Calculated properties

With r²SCAN+rVV10, we obtain for CoSc3O6 [R3] a density of 4.50 g/cm³, an energy above competing phases of 96 meV/atom and a cohesive energy of 6.66 eV/atom.